C26H16Se2 (P21/c) by vdW-DF2 → directionally averaged hole effective mass (harmonic mean) 2.265 m_e
C₆H₁₈BGaO (P2₁/c), at 2 GPa by optB88-vdW → directionally averaged hole effective mass (harmonic mean) 3.576 m_e
CsKI₂O₆ (Pm), +1.5% biaxial strain parallel to (001) by DFT (r2SCAN) → directionally averaged hole effective mass (harmonic mean) 0.940 m_e, energy relative to the unstrained structure 1.076 meV atom⁻¹, average in-plane stress (tensile positive) 0.772 GPa
wurtzite-derived beryllium silicon nitride, -0.5% biaxial strain parallel to (010) by DFT-PBEsol → directionally averaged hole effective mass (harmonic mean) 0.778 m_e, energy relative to the unstrained structure 0.762 meV atom⁻¹, average in-plane stress (tensile positive) -2.746 GPa
C₂H₉N₄O₄P (Cc) by optB88-vdW (remark: doubtful) → directionally averaged hole effective mass (harmonic mean) 5.715 m_e
bismuth niobate (P-1), -1% biaxial strain parallel to (010) by DFT-PBEsol (remark: doubtful) → directionally averaged hole effective mass (harmonic mean) 1.270 m_e
Na2Li2TiS2O2 (C2/m) by SCAN → directionally averaged hole effective mass (harmonic mean) 0.569 m_e
Ta₂MoO₈ (Cmm2), at 15 GPa by DFT (r2SCAN) → directionally averaged hole effective mass (harmonic mean) 2.251 m_e
NaCuBi2O2Se2 (P-4m2) by AM05 (remark: doubtful) → directionally averaged hole effective mass (harmonic mean) 0.962 m_e
Zr₃Pt₂NiGe₃ (P3m1), ε_biax = +1% in the (11-20) plane, all other strains zero by r2SCAN+SOC → directionally averaged hole effective mass (harmonic mean) 0.459 m_e, energy relative to the unstrained structure 4.044 meV atom⁻¹, average in-plane stress (tensile positive) 3.390 GPa
Fr₂PdH₄ (I4/mmm) by DFT-PBEsol (remark: doubtful) → directionally averaged hole effective mass (harmonic mean) 4.756 m_e
lead(II) iodide, freestanding sheet, both in-plane lattice constants changed by +1% by rSCAN → directionally averaged hole effective mass (harmonic mean) 1.342 m_e, energy relative to the unstrained structure 0.753 meV atom⁻¹, average in-plane stress σ2D (+ tensile, − compressive) 0.193 N/m
BaZrN₂ (I-42d) by DFT-PBEsol → directionally averaged hole effective mass (harmonic mean) 0.886 m_e, G_VRH 27.83 GPa, Young's modulus (Voigt–Reuss–Hill average) 75.31 GPa, second-order elastic constant C11 182.6 GPa, second-order elastic constant C12 67.78 GPa
LaInCl₆ (C2/c) by r2SCAN+D3(BJ) (remark: doubtful) → directionally averaged hole effective mass (harmonic mean) 2.278 m_e
Ti₃Pt₂NiGe₃ (P3m1) by DFT (r2SCAN) → directionally averaged hole effective mass (harmonic mean) 0.762 m_e
C₇H₃IN₄ (P2₁), at 3 GPa by BEEF-vdW (remark: doubtful) → directionally averaged hole effective mass (harmonic mean) 1.120 m_e
LiNbO3-type MgTiO3 (R3c) by DFT (LDA) → directionally averaged hole effective mass (harmonic mean) 1.809 m_e
C₁₄H₆Mn₂O₆ (P-1) by HSE06+D3 (remark: doubtful) → directionally averaged hole effective mass (harmonic mean) 7.552 m_e
C₁₈H₁₆N₂O₄ (P-1) by r2SCAN+D3(BJ) (remark: doubtful) → directionally averaged hole effective mass (harmonic mean) 4.288 m_e
TiSn₃SSe₇ (P3m1) by r2SCAN+D3(BJ) → directionally averaged hole effective mass (harmonic mean) 0.191 m_e
C₂H₈CdN₂O₄Te₂ (P2₁/c), at 8 GPa by rVV10 (remark: doubtful: the cell isn't fully relaxed) → directionally averaged hole effective mass (harmonic mean) 1.390 m_e
C₂MgN₂Se₂ (P2₁/c) by r2SCAN+D3(BJ) → directionally averaged hole effective mass (harmonic mean) 1.374 m_e
thiogallate-type cadmium thioaluminate by DFT (r2SCAN) (remark: doubtful) → directionally averaged hole effective mass (harmonic mean) 1.881 m_e
Si4H8N2S2 (C2/c) by DFT (LDA) → directionally averaged hole effective mass (harmonic mean) 4.101 m_e
Na₂ThSb₂ (P-3m1), strained +1.5% in shear between [1-100] and [11-20] by DFT-PBEsol (remark: doubtful) → directionally averaged hole effective mass (harmonic mean) 0.385 m_e
In₄Al₂P₃As₃ (P3m1) by GAM → directionally averaged hole effective mass (harmonic mean) 0.139 m_e, G_VRH 34.38 GPa, Young's modulus (Voigt–Reuss–Hill average) 85.35 GPa, second-order elastic constant C11 106.2 GPa, second-order elastic constant C12 32.30 GPa
FrCsAu₆Se₄ (C2/m), ε_biax = +2.4% in the (010) plane, all other strains zero by DFT (r2SCAN) (remark: doubtful: it relaxed to a cell whose proportions differ from the given one's by over 8%) → directionally averaged hole effective mass (harmonic mean) 0.672 m_e, energy relative to the unstrained structure 2.504 meV atom⁻¹, average in-plane stress (tensile positive) 0.532 GPa
C₃H₅NTe₂ (P-1), at 2 GPa by rVV10 → directionally averaged hole effective mass (harmonic mean) 1.138 m_e
C₁₀H₆B₂F₄N₄ (C2/m), at 2 GPa by r2SCAN+D3(BJ) (remark: doubtful) → directionally averaged hole effective mass (harmonic mean) 2.417 m_e
AlPSiS (P3m1) by rSCAN → directionally averaged hole effective mass (harmonic mean) 0.625 m_e
Y₃Ga₂Al₂N₇ (R3m) by DFT (r2SCAN) → directionally averaged hole effective mass (harmonic mean) 0.496 m_e
MgCdHg₄S₆ (Cm), uniaxial strain ε = -1.6% along [100] by DFT (r2SCAN) → directionally averaged hole effective mass (harmonic mean) 0.283 m_e, energy relative to the unstrained structure 0.958 meV atom⁻¹, uniaxial stress (tension positive) -0.704 GPa